Calculated properties

Co(Me-amd) adsorbed on Co/Si-terminated CoSi(100) (Me-amd: N,N'-dimethylacetamidinate) was studied in rev-vdW-DF2, where its intramolecular C–C bond length of the adsorbed species equals 1.50 Å. Zn(C2H5)F_ads on molybdenum (110) was studied in rev-vdW-DF2 (remark: some starts fell apart, so it may be short-lived), where its intramolecular C–C bond length of the adsorbed species equals 1.52 Å and its r(Zn–F) within the adsorbate equals 2.24 Å. CH3CNCH2 adsorbed on Al/Rh-terminated RhAl(110) was studied in rev-vdW-DF2, where its intramolecular C–C bond length of the adsorbed species equals 1.50 Å. CH3CH2CH3 adsorbed on Si-terminated C49-TiSi2(021) (axes a < c < b) was studied in rev-vdW-DF2, where its intramolecular C–C bond length of the adsorbed species equals 1.53 Å. Within rev-vdW-DF2, Ir(CH3NC(CH3)NCH2)/IrAl(110) (Al/Ir termination) is found to have an intramolecular C–C bond length of the adsorbed species of 1.50 Å and a r(Ir–N) within the adsorbate of 1.98 Å. Ti(C2H5)I3 on the γ-TiAl(110) surface terminated by Al was studied in rev-vdW-DF2, where its intramolecular C–C bond length of the adsorbed species equals 1.54 Å and its longest Ti-I bond length in the adsorbate equals 2.93 Å. Ru(Me-amd)2(CO)2 adsorbed on Ru(0001) (Me-amd: N,N'-dimethylacetamidinate) was studied in rev-vdW-DF2, where its intramolecular C–C bond length of the adsorbed species equals 1.50 Å, its longest Ru-C bond length in the adsorbate equals 2.06 Å and its longest C-O bond length in the adsorbate equals 1.27 Å. Within rev-vdW-DF2, CH3CH2CH2CH3 adsorbed on Al/Ni-terminated NiAl(110) is found to have an intramolecular C–C bond length of the adsorbed species of 1.53 Å. Within rev-vdW-DF2, [CH3][N]1[SiH]2[N]([CH3])[C]12[CH3] adsorbed on Co(0001) (remark: some starts fell apart, so it may be short-lived) is found to have an intramolecular C–C bond length of the adsorbed species of 1.49 Å. CH3CH2CH2CH3 adsorbed on Si-terminated ZrSi2(021) (axes c < a < b) was studied in rev-vdW-DF2, where its intramolecular C–C bond length of the adsorbed species equals 1.53 Å.